## Ga8In4Zn2Li6Se12S5 in No. 164
an independent-particle absorption spectrum (r²SCAN, shifted to HSE06's gap) results
computed height of the onset of absorption above the band gap: 0.54 eV
birefringence at 589 nm: 0.011
refractive index at 589 nm: 2.77

## YGe2 in No. 141
PBEsol results
density: 6.15 g/cm³
energy above competing phases: 111 meV/atom
states at Fermi level: 0.35 per eV per atom

## YCa3O4(310) surface in No. 65
r²SCAN results
surface energy: 0.82 J/m2

## Hg2CsCl5 in No. 11
HSE06 results
computed least direct gap: 3.87 eV
computed band gap with spin-orbit coupling: 3.65 eV